Sn3PtS3Se5 (P3m1, no. 156), Bi substitutional on Sn (site 2 of 3), 1 in 9 by HSE -> calculated widest band gap in the vicinity of the Fermi level 0.655 eV, calculated energy separation between the highest filled and lowest empty states 0.000 eV
Sc3InAl2N6 (Cm, no. 8), neutral In antisite on the Al site (5-fold site), 36-atom cell by HSEsol -> calculated widest band gap in the vicinity of the Fermi level 2.514 eV, calculated energy separation between the highest filled and lowest empty states 2.514 eV
rhombohedral perovskite BiAlO3, P substitutional on Bi, 1 in 8 by HSE -> calculated widest band gap in the vicinity of the Fermi level 3.862 eV, calculated energy separation between the highest filled and lowest empty states 3.862 eV
UCdO4 (Cmmm) by HSE -> calculated widest band gap in the vicinity of the Fermi level 3.871 eV, calculated energy separation between the highest filled and lowest empty states 3.871 eV
In7PbO12 (P-1, no. 2), far pair by HSE -> calculated widest band gap in the vicinity of the Fermi level 1.296 eV, calculated energy separation between the highest filled and lowest empty states 1.296 eV
RaSr2F6 (I4/mmm, no. 139), neutral interstitial H, 36-atom cell by r2SCAN50 -> calculated widest band gap in the vicinity of the Fermi level 8.258 eV, calculated energy separation between the highest filled and lowest empty states 8.258 eV, total spin moment m_s of the cell 1 μB, maximum site-projected spin moment 0.864 μB
GeSi5 (Pm, no. 6) by GFN1-xTB (tight binding) -> calculated widest band gap in the vicinity of the Fermi level 0.370 eV, calculated energy separation between the highest filled and lowest empty states 0.370 eV
AgS2 (P2/c, no. 13), neutral interstitial O, 24-atom cell by HSE -> calculated widest band gap in the vicinity of the Fermi level 1.283 eV, calculated energy separation between the highest filled and lowest empty states 0.000 eV
Rb6AlSb3 (P2_1/m, no. 11), Ga substitutional on Al, 1 in 4 by HISS -> calculated widest band gap in the vicinity of the Fermi level 1.051 eV, calculated energy separation between the highest filled and lowest empty states 1.051 eV
ordered In0.6Ga0.4P (Cm, no. 8) by HSE -> calculated widest band gap in the vicinity of the Fermi level 1.749 eV, calculated energy separation between the highest filled and lowest empty states 1.749 eV
BeZn2Se2Te (P3m1, no. 156), neutral Zn antisite on the Te site, 24-atom cell by TM -> calculated widest band gap in the vicinity of the Fermi level 1.273 eV, calculated energy separation between the highest filled and lowest empty states 0.180 eV
ordered InTe0.5S0.5 (Pmn2_1, no. 31) by HSE -> calculated widest band gap in the vicinity of the Fermi level 1.163 eV, calculated energy separation between the highest filled and lowest empty states 1.163 eV